Calculated properties

When Cd₃TeSe₂ (C2, #5) is calculated with DFT (LDA) (remark: doubtful: it includes the strain energy of another functional's geometry), the mixing energy relative to CdTe and CdSe in the P3121 structure is 10.09 meV per atom.